DFT results

When UNpTiO₆ (No. 7) is calculated with r²SCAN (remark: the magnetic order is undecided), the max. atomic moment is 2.71 μ_B, the magnetic polarization J is 0.52 T and the FM stabilisation energy against the most favourable competing order is 1 meV per magnetic atom.
When Lu₂Pd₂Tl (No. 127) is calculated with r²SCAN, the volumetric mass density is 12.15 g/cc, the atomisation energy per atom is 4.60 eV per atom and the density of states at the Fermi level is 0.36 per eV per atom.
We ran r2SCAN+U on Cs2V2HF5 (Amm2) and found that its max. atomic moment is 2.26 μ_B, its magnetic polarization J is 0.00 T and its FM stabilisation energy against the most favourable competing order is -98 meV per magnetic atom.
We ran r²SCAN on Eu2Ir5P2 (R-3m) and found that its volumetric mass density is 14.39 g/cc, its decomposition energy ΔEd (compound minus competing phases) is 79 meV per atom, its atomisation energy per atom is 5.93 eV per atom and its density of states at the Fermi level is 0.86 per eV per atom.